{"formula": "amorphous indium zinc oxide with an atomic In:Zn ratio of 1:2", "case": "O atom (of a hydroxyl; neighbours Zn at 2.01 Å (which has 5 O), In at 2.16 Å (6 O); H at 0.971 Å; 0.97 Å from the defect) at interstitial H (charge -1; as a hydroxyl; nearest metals Zn at 2.2 Å, In at 2.5 Å, Zn at 2.5 Å, Zn at 2.6 Å and Zn at 2.7 Å)", "xc": "HSE06 ΔSCF on r2SCAN geometries", "remark": "a learned potential made the glass; it may ionize in a larger cell; metals trap two of the electrons, and in HSE06 such forms are almost never as stable as charge +1; includes a lasting rearrangement of the glass; without the cell's charged background, about 0.2 eV higher per unit of positive charge", "O 1s core-level shift (CLS) from the mean O binding energy in the pristine film [eV]": 0.75}
{"formula": "amorphous HfO2 on an amorphous SiO2 substrate", "case": "O atom (bonded to 2 Si at 1.67 to 1.71 Å and 1 Hf at 2.44 Å; 3.2 Å from the defect's centre; 1.5 Å into the amorphous SiO2 from the interface) at interstitial H (charge +1; 0.1 Å into the amorphous SiO2 from the interface) in a stack", "xc": "HSE06 ΔSCF", "remark": "atoms' shifts narrowly missed their lab check; one small model of the interface", "ΔEB(O 1s) relative to the same atom in the defect-free system [eV]": 0.50}
{"formula": "bare β-Si3N4(0001)", "case": "O atom (bonded to C, and to Si of the surface; accepting an H bond from O) of intact adsorbed hexafluoroacetylacetone (enol), coverage 0.67 per nm²", "xc": "HSE06 ΔSCF on r2SCAN+rVV10 geometries", "remark": "not checked against measurements; the surface is metastable, as it has a lower form; at best metastable, as a reacted form is lower", "O 1s CLBE shift referenced to the O bonded to C in the free Hhfac molecule [eV]": -0.75}
{"formula": "sandwich of non-crystalline ZrO2 between TiN(001) slabs (oxygen content raised by 5.2 atoms per nm²)", "case": "O atom (bonded to 2 Zr at 1.96 to 2.11 Å with an angle of 120°; 1.4 Å from the defect's centre; 4.3 Å into the amorphous ZrO2 from the electrode's outer plane) at an O vacancy (4.1 Å into the amorphous ZrO2 from the electrode's outer plane) in a stack", "xc": "LAK ΔSCF on r2SCAN geometries", "remark": "atoms' shifts narrowly missed their lab check; one small model of the interface; includes a wider rearrangement of the stack; atoms move off their sites; a lower structure may be missing; the shift's zero is unsure by a few tenths of an eV", "O 1s core-level shift relative to the mean binding energy 3 to 5.5 Å from the metal in defect-free amorphous ZrO2 [eV]": 0.31}
{"formula": "amorphous phase of In-Ga-Zn-O with 2:1:1 cation stoichiometry", "case": "O atom (neighbours Zn at 1.96 Å (which has 4 O), In at 2.12 Å (6 O), In at 2.22 Å (6 O), In at 2.32 Å (5 O); 2.15 Å from the defect) at an O vacancy (charge 0; the missing O was bonded to 3 In and 1 Zn; nearest metals In at 1.8 Å, Zn at 2.1 Å, In at 2.3 Å, In at 2.3 Å and Ga at 3.3 Å)", "xc": "LAK ΔSCF on r2SCAN geometries", "remark": "not checked against measurements; a learned potential made the glass", "O 1s core-level shift (CLS) from the mean O binding energy in the pristine film [eV]": -0.48}
{"formula": "Hf0.5Zr0.5O2/SiO2 on Si(001)", "case": "O atom (bonded to 2 Si at 1.63 Å with an angle of 169°; 4.6 Å from the defect's centre; 0.2 Å into the Si from the Si/SiO2 interface at the channel's lower face) at an O vacancy (charge 0; 2.3 Å into the amorphous SiO2 from the SiO2/Hf0.5Zr0.5O2 interface nearest the channel's lower face) in a stack", "xc": "r2SCAN ΔSCF on HSE06 geometries", "remark": "atoms' shifts narrowly missed their lab check; one small model of the interface; includes a wider rearrangement of the stack", "ΔEB(O 1s) relative to the same atom in the defect-free system [eV]": 0.02}
{"formula": "bare TiN(100)", "case": "O atom (in C11H10Co2O5; bonded to C, and to Ti of the surface; O-C 1.21 Å, O-surface Ti 2.08 Å) of the adsorbed product of the step CCTBA → CO* + C11H10Co2O5* (CCTBA dissociates at its Co-C bond), coverage 0.86 per nm²", "xc": "RPBE ΔSCF on r2SCAN+rVV10 geometries", "remark": "not checked against measurements; the product may have lower forms", "ΔEB(O 1s) + Φ(adsorbate-free surface), relative to gaseous Co2(CO)6(HC≡CtBu), O bonded to C [eV]": -4.46}
{"formula": "amorphous indium zinc oxide with an atomic In:Zn ratio of 2:1", "case": "hydroxyl's O at interstitial H (charge +1)", "xc": "r2SCAN ΔSCF", "remark": "a learned potential made the glass; without the cell's charged background, about 0.2 eV higher per unit of positive charge; some sites aren't minima in HSE06; some sites include a lasting rearrangement of the glass", "ΔBE(O 1s) vs. the defect-free film's O mean, avg. of the 3 sites bonded to 1 In + 1 Zn [eV]": 1.38, "ΔBE(O 1s) vs. the defect-free film's O mean, avg. of the 4 sites bonded to 1 In + 2 Zn [eV]": 1.70}